First-principles data

compound, case, functional, remark, transition-state energy relative to the gas-phase reactant [eV]
elementary step CH3CH(CH3)OH* → CH3CH(CH3)O* + H* on CH2CHCH2-covered Ru(0001) with 2.9 preadsorbed CH2CHCH2 per nm², slab cell with a surface area of 1.02 nm², optB88-vdW//rev-vdW-DF2, the same calculation in rev-vdW-DF2 missed its lab check on clean surfaces' barriers; any barrier to entering the layer is left out, -0.28